Simulation summary

CuGeMg (P4/nmm); DFT (r2SCAN); upper edge of the occupied d band: -2.36 eV
InPtSn (F-43m); DFT (r2SCAN); upper edge of the occupied d band: -2.20 eV